Simulation summary

Calculations on Na3Pd12Ag (space group Im-3m) with r2SCAN meta-GGA yield a mean atomic volume of 15.6 Å³ per atom.

With B3LYP, we obtain for Pt7RhO15F (space group P31) a mean atomic volume of 10.2 Å³ per atom.